Compound  System  Method  Remark  Result
bare Cu(110)  band of the antisymmetric C-H stretch of CH3 bonded to N (4 modes per cell) at the reacting site after the step SiMe3(NMe2) → SiMe3* + NMe2*, 1.1 nm² cell  r²SCAN+rVV10  the product may have lower forms  average length of the bonds undergoing the stretching vibration 1.099 angstrom; Cartesian force constant of the bonded pair projected onto the bond axis 27.7 eV/Å²
Ni at the Σ11 (332)[1-10] symmetric tilt grain boundary in bcc Mo  most stable site, one solute atom per 0.93 nm²  r²SCAN  -  r_min(Ni–Mo) measured from the solute 2.48 angstrom; net Bader charge of the Ni solute -0.68 e; Voronoi polyhedral volume of the Ni solute atom 14.8 Å^3